Simulation summary

r2SCAN+rVV10 predicts that an N atom (in C8H20MoN3; bonded to C and Mo; accepting an H bond from O; one of 2 alike) of the adsorbed product of the step O-Mo(NtBu)2(NMe2)* + NH3 → O-Mo(NtBu)2(NH2)* + HNMe2 (earlier: Mo(NtBu)2(NMe2)2 binds at O-H and loses NMe2 as HNMe2) on hydroxylated α-cristobalite SiO2(101) (single silanols, 4.9 OH/nm²) (θ = 0.61 nm⁻²) (remark: the product may have lower forms) has a nitrogen–carbon bond length of 1.45 angstrom, a nitrogen–molybdenum bond length of 1.75 angstrom, an accepted H-bond length (H···acceptor, O donor) of 2.32 angstrom and a height above the topmost non-hydrogen atom of the adsorbate-free surface of 2.1 angstrom. r2SCAN+rVV10 gives an N atom (bonded to 2 C and Si, and to Al of the surface) of intact adsorbed SiH3(NEt2) on amorphous Al2O3 surface at a coverage of 7.2 OH per nm² (θ = 0.90 nm⁻²) (remark: one small patch, and a learned potential made the glass; the surface is metastable, as it has a lower form) a nitrogen–carbon bond length of 1.51 angstrom, a nitrogen–silicon bond length of 1.80 angstrom, a nitrogen–aluminum bond distance to the surface of 2.12 angstrom and a height above the topmost non-hydrogen atom of the adsorbate-free surface of 0.2 angstrom. r2SCAN+rVV10 gives an N atom (in C8H24N4Ta; bonded to 2 C and Ta, and to Mo of the surface; one of 3 alike) of the adsorbed product of the step Ta(NMe2)5 → Ta(NMe2)4* + NMe2* on bare (110)-oriented molybdenum surface (θ = 0.89 nm⁻²) (remark: the product may have lower forms) a nitrogen–carbon bond length of 1.47 angstrom, a nitrogen–tantalum bond length of 2.08 angstrom, a nitrogen–molybdenum bond distance to the surface of 2.31 angstrom and a height above the topmost non-hydrogen atom of the adsorbate-free surface of 2.4 angstrom. r2SCAN+rVV10 predicts that an N atom (in C8H25N4Zr; bonded to 2 C and Zr; one of 2 alike) of reacted Zr(NMe2)4 (turned into C8H25N4Zr (with H from the slab, on Hf and O)) on amorphous HfO2 surface at a coverage of 6.7 OH per nm² (θ = 0.84 nm⁻²) (remark: one small patch, and a learned potential made the glass; other products may be lower) has a nitrogen–carbon bond length of 1.45 angstrom, a nitrogen–zirconium bond length of 2.10 angstrom and a height above the topmost non-hydrogen atom of the adsorbate-free surface of 2.3 angstrom.